First-principles data

We ran r2SCAN+rVV10 on rescaled rev-vdW-DF2 geometries on Pt in place of one Si atom 2.7 Å below the Si-terminated IrSi(011) surface (axes b < a < c) (remark: the same calculation in rev-vdW-DF2 missed its lab check on pure metals; reference state: a whole plane shifted sideways, so it may depend on the slab's size) and found that its segregation energy (from the like site 4.5 Å deep, negative if this site is favored) is 0.06 eV.
When La on Rh's site at the coherent twin boundary on (111) in Rh in Fm-3m is calculated with PBEsol on r2SCAN geometries (remark: not checked against measurements), the segregation energy (on the site nearest the fault plane, negative if bound) is -0.031 eV and the segregation energy (on the lowest site near the fault, negative if bound) is -0.140 eV.